Simulation summary

Sc2Pd5Al (Pbam), La substituting for Sc, 1 in 8; MS1; density of states N(E) averaged over approximately EF ± 0.4 eV 0.470 states/eV per atom
Ba3NiRu2Ir3Sb4As2 (C2); HSE; density of states N(E) averaged over approximately EF ± 0.4 eV 0.445 states/eV per atom
Y₂Co₂Zn (P4/mbm), Cd replacing Zn, 1 in 6; HSE (remark: doubtful: it relaxed to a cell whose proportions differ from the given one's by over 8%); density of states N(E) averaged over approximately EF ± 0.4 eV 0.410 states/eV per atom; spin polarisation near the Fermi level 4.88 %; total magnetization of the cell 10.24 Bohr magnetons; largest atomic spin magnetic moment 1.747 Bohr magnetons
VMoO₅ (P4/n), Fe replacing Mo, 1 in 4; r²SCAN; density of states N(E) averaged over approximately EF ± 0.4 eV 0.109 states/eV per atom; spin polarisation near the Fermi level -67.27 %; total magnetization of the cell 4 Bohr magnetons; largest atomic spin magnetic moment 3.801 Bohr magnetons
fluorite-type PtAl2 (Fm-3m), Mg substituting for Pt, 1 in 8; HSE; density of states N(E) averaged over approximately EF ± 0.4 eV 0.339 states/eV per atom
Ti₃NiS₆ (P3̄1c), Zr replacing Ti (site 2 of 2), 1 in 12; HSE; density of states N(E) averaged over approximately EF ± 0.4 eV 0.288 states/eV per atom
Y8Ge5S (I-4), neutral Ge vacancy (site 1 of 2), 28-atom cell; r²SCAN; density of states N(E) averaged over approximately EF ± 0.4 eV 0.743 states/eV per atom
La₃ZnO₆ (Cmc2₁), Ga replacing Zn, 1 in 4; r2SCAN+SOC; density of states N(E) averaged over approximately EF ± 0.4 eV 0.785 states/eV per atom
Hf2NiAl3 (P63/mmc); GGA-PBEsol; density of states N(E) averaged over approximately EF ± 0.4 eV 0.831 states/eV per atom
AlNbCN (P3m1); GGA-PBEsol; density of states N(E) averaged over approximately EF ± 0.4 eV 0.179 states/eV per atom
Ba₄SrCa₂ (R3̄m), Ta replacing Ca, 25% Ta; r2SCAN+SOC; density of states N(E) averaged over approximately EF ± 0.4 eV 1.466 states/eV per atom
Ru₆IrAg (P4/mmm), Pt replacing Ag, 1 in 4; GGA-PBEsol; density of states N(E) averaged over approximately EF ± 0.4 eV 1.114 states/eV per atom
Co₈NiB₂Si₄ (I4̄2m), neutral Co vacancy, 30-atom cell; r²SCAN; density of states N(E) averaged over approximately EF ± 0.4 eV 0.757 states/eV per atom
Sn₃Ge₈C₃ (Cm), neutral C vacancy (site 1 of 3), 42-atom cell; HSE; density of states N(E) averaged over approximately EF ± 0.4 eV 0.135 states/eV per atom
Hf₂ZrPd₉ (P4/mmm), neutral Hf vacancy, 24-atom cell; GGA-PBEsol (remark: doubtful: the average over energy may be far from the value at the Fermi level itself, and can even change the other way); density of states N(E) averaged over approximately EF ± 0.4 eV 0.515 states/eV per atom
La₃YTe₄O₄ (C2); SCAN+rVV10; density of states N(E) averaged over approximately EF ± 0.4 eV 0.181 states/eV per atom
In4AlAs3Sb2 (R3m), Bi substituting for Sb (next to 4 In), 1 in 8; r2SCAN+D3(BJ); density of states N(E) averaged over approximately EF ± 0.4 eV 0.043 states/eV per atom
TaW2Sn (Ama2); r²SCAN; density of states N(E) averaged over approximately EF ± 0.4 eV 0.417 states/eV per atom; mixing energy relative to W₃Sn and Ta₃Sn in the Pm3̄n structure -76.05 meV/atom
Y₂TiPt₃Al₄ (P4̄m2), neutral Al vacancy (site 3 of 3), 30-atom cell; r2SCAN+D3(BJ)-ATM; density of states N(E) averaged over approximately EF ± 0.4 eV 0.657 states/eV per atom
ordered SnS₁.₅Te₀.₅ (P3m1), neutral S vacancy (site 4 of 6), 48-atom cell; r2SCAN+D3(BJ); density of states N(E) averaged over approximately EF ± 0.4 eV 0.201 states/eV per atom
Ca₈Sb₅Te (I4̄), As replacing Sb (site 1 of 2), 1 in 10; LAK; density of states N(E) averaged over approximately EF ± 0.4 eV 0.453 states/eV per atom
Ca₃Au₂Ga₇ (C2/m), neutral Ca self-interstitial, 36-atom cell; HSE; density of states N(E) averaged over approximately EF ± 0.4 eV 0.274 states/eV per atom
VWGeSi3 (P4mm); r²SCAN; density of states N(E) averaged over approximately EF ± 0.4 eV 0.301 states/eV per atom
EuCuOSe (P4/nmm); GGA-PBEsol; density of states N(E) averaged over approximately EF ± 0.4 eV 1.571 states/eV per atom; spin polarisation near the Fermi level 86.18 %; largest atomic spin magnetic moment 6.098 Bohr magnetons